Computed values

DFT-PBEsol run on MnCoCaGe₂ (No. 119), +0.5% biaxial strain in the (001) plane finished: net spin moment = 0.46 μB per atom